r2SCAN run on Nb1 S2, Bi(Nb) defect in a sheet, 1 in every 12 substituted finished: density of states within about 0.4 eV of the Fermi energy = 0.372 states/eV per atom